{"formula": "rubidium sodium lithium telluride (RbNaLi₂Te₂)", "sg": "P4mm", "xc": "PBEsol", "density [g/cm³]": 3.551, "mean distance to the nearest neighbour [Å]": 2.990, "lattice constant a [Å]": 4.641, "lattice constant c [Å]": 8.195, "mean distance from the Te site to its 4 nearest neighbours [Å]": 2.817}
{"formula": "scandium aluminum nitride (Sc₃Al₂N₅)", "sg": "I4/mmm", "xc": "r2SCAN", "calculated band gap [eV]": 0.7}
{"formula": "Ti4CoAg", "sg": "P4/mmm", "xc": "PBEsol", "lowest optical phonon at the zone centre (negative if imaginary) [cm⁻¹]": 95.77}
{"formula": "As₃PSe₆", "sg": "Pm", "xc": "HSE06+D3(BJ)", "volume [Å³ per atom]": 22}
{"formula": "Ta-V-Pt compound TaVPt₆", "sg": "Cmmm", "case": "(001) plane strained biaxially by +2.4%", "xc": "HSE06", "calculated band gap [eV]": 0.0}
{"formula": "In4GaAs4Sb", "sg": "R3m", "case": "on the lattice of In4GaP4Sb", "xc": "SevenNet-l3i5 (machine-learned potential)", "lowest optical phonon at the zone centre (negative if imaginary) [cm⁻¹]": 13.75}
{"formula": "InTaO4", "sg": "Cmmm", "case": "+1.5% shear strain between [010] and [100]", "xc": "r2SCAN+D3(BJ)-ATM", "energy relative to the unstrained cell [meV/atom]": 0.250, "shear stress [GPa]": 0.435}
{"formula": "AlGa₃Ge₂Rb₄Si₂", "sg": "Imm2", "case": "uniaxial strain ∥ [001]: +2.4%", "xc": "PBEsol", "energy relative to the unstrained cell [meV/atom]": 4.719, "uniaxial stress, positive in tension [GPa]": 2.088}
{"formula": "magnesium mercury sulfide (MgHgS₂)", "sg": "Pmc2₁", "xc": "HSE06", "volume [Å³ per atom]": 24}
{"formula": "rubidium lithium zirconium fluoride (RbLiZrF₆)", "sg": "P312", "xc": "SCAN0", "volume [Å³ per atom]": 17}
{"formula": "AsBMg₃O₃", "sg": "P6₃/mmc", "xc": "r2SCAN", "density [g/cm³]": 3.187, "mean distance to the nearest neighbour [Å]": 1.823, "lattice constant a [Å]": 4.831, "lattice constant c [Å]": 10.66, "mean distance from the Mg site to its first shell of neighbours [Å]": 2.232}
{"formula": "CuGaS₂ (copper gallium disulfide)", "sg": "R3̄m", "experiment": "CuGaS2 (chalcopyrite, I-42d): band gap 2.38 eV (298 K)", "xc": "DD-PBE0", "calculated smallest direct gap [eV]": 2.384}